Al2GaIn2P5 (R3m) | PBE (remark: doubtful: it includes the strain energy of another functional's geometry) | E_f: -0.4 eV/atom
GaNi2Mg (Fm-3m) | MACE-MPA-0 (machine-learned potential) | E_f: -0.3 eV/atom
Sc5YN6 (C2/m) | LDA | E_f: -2.3 eV/atom
Ta3AlSi2C5 (Cm) | revTPSS (remark: doubtful: it includes the strain energy of another functional's geometry) | E_f: 0.0 eV/atom
Mo2C (Pbcn) | PET-MAD-S 1.6 (machine-learned potential) | E_f: -0.2 eV/atom [measured: formation enthalpy = -52.3 kJ/mol (orthorhombic, 298 K)]
In8TeSSe6 (Cm) | r2SCAN+D3(BJ) | E_f: -0.6 eV/atom
ZnCdSn2O6 (Cm) | PBE | E_f: -1.4 eV/atom
Ga2In3P3As2 (Imm2) | PBEsol | E_f: -0.2 eV/atom
SnNiBr6 (R3) | PBEsol (remark: doubtful: it includes the strain energy of another functional's geometry) | E_f: -0.7 eV/atom
stolzite (WPbO4) | PBE | E_f: -2.0 eV/atom [measured: formation enthalpy = -268.1 kcal/mol (stolzite)]
InYN2 (I41/amd) | PBE | E_f: -0.7 eV/atom
HfSiC2 (P63mc) | PET-MAD-S 1.6 (machine-learned potential) | E_f: -0.1 eV/atom
Ti2Si3C5 (R3m) | PBEsol | E_f: -0.1 eV/atom
Sn2SSe (R-3m) | PBEsol | E_f: -0.5 eV/atom
SrHBr (P4/nmm) | PET-OMAD-S (machine-learned potential) | E_f: -1.5 eV/atom
Ta3Nb2C5 (Immm) | PET-OMat-S (machine-learned potential) | E_f: -0.6 eV/atom
Cr2NiTe4 (C2/m) | r2SCAN (remark: doubtful: it includes the strain energy of another functional's geometry) | E_f: -0.3 eV/atom
Al2InSc2N5 (R-3m) | revTPSS (remark: doubtful: it includes the strain energy of another functional's geometry) | E_f: -1.2 eV/atom
AgRbC2N2 (R-3) | MS2 (remark: doubtful: it includes the strain energy of another functional's geometry) | E_f: 0.0 eV/atom
vacancy-ordered double perovskite Rb2PtCl6 (Fm-3m) | PBE | E_f: -1.3 eV/atom [measured: formation enthalpy = -1245.6 kJ/mol, or -1.4344 eV/atom (298 K)]
CuNi (C2/m) | vdW-DF-C09 (remark: doubtful: it includes the strain energy of another functional's geometry) | E_f: 0.0 eV/atom
In4PSbAs2 (Pmm2) | PW91 (remark: doubtful: it includes the strain energy of another functional's geometry) | E_f: -0.2 eV/atom
ZnHg4S5 (R3m) | PBE | E_f: -0.3 eV/atom
MnFeTe2 (P-4m2) | rev-vdW-DF2 | E_f: -0.1 eV/atom